First-principles data

a La₅PtZn₄(110) slab in P4/mmm, No. 123 (thickness t = 7.8 Å) was studied in r²SCAN+SOC, where its D(E) averaged from about 0.2 eV below to about 0.2 eV above EF equals 0.823 states/eV per atom. Neutral Ga_Se (site 3 of 4) in a sheet of ordered In₀.₈₇₅Ga₀.₁₂₅Se (32-atom host supercell) was studied in DFT-PBEsol (remark: doubtful), where its total spin magnetic moment of the cell equals 0.333 μB and its maximum site-projected spin moment equals 0.056 μB. Neutral Se_Te (site 1 of 2) in W₂MoSe₂Te₄ in P-6m2, No. 187 (36-atom supercell, referenced to the pure elements) was studied in r²SCAN+rVV10, where its ΔEf equals -0.80 eV. PtNi2Cu3Al6 in I4mm was studied in rVV10 (remark: doubtful: it includes the strain energy of another functional's geometry), where its formation energy equals -0.45 eV per atom.